Calculated properties

a-InGaZnO₄ (low density, 4.75 g/cc), Ga atom (with a share of the trapped electrons; neighbours O at 1.83, 1.88 and 1.93 Å; nearest metal Ga at 2.42 Å; 2.96 Å from the defect) at interstitial H (charge -1; as a hydroxyl; nearest metals Ga at 2.4 Å, Zn at 2.6 Å, In at 2.6 Å, Ga at 3.0 Å and Ga at 3.1 Å)
functional: LAK ΔSCF on r2SCAN geometries
remark: not checked against measurements; a learned potential made the glass; metals trap two of the electrons, and in HSE06 such forms are almost never as stable as charge +1; includes a lasting rearrangement of the glass; without the cell's charged background, about 0.2 eV higher per unit of positive charge
Ga 2p BE shift vs. mean Ga BE of the defect-free film: -0.55 eV

monoclinic Ga₂O₃, pair made of a Si-on-Ga substitution and a C-on-O substitution, charge -1, on the O site with 4 Ga at 1.87 to 2.07 Å and the Ga site with 4 O at 1.84 to 1.87 Å, atom: Ga with 1 C at 1.95 Å and 5 O at 1.97 to 2.24 Å, 2.0 Å from the defect
functional: r2SCAN ΔSCF
remark: such values missed their lab check, which had only other elements
ΔEB(Ga 2p) relative to the same site in the perfect lattice: -1.17 eV
Ga 2p core-level shift with respect to the site-averaged pristine bulk value: -1.22 eV
initial-state term of ΔEB(Ga 2p) (defective minus perfect crystal, same site): -0.90 eV
final-state term of the Ga 2p CLS (referenced to the equivalent site in the defect-free bulk): -0.27 eV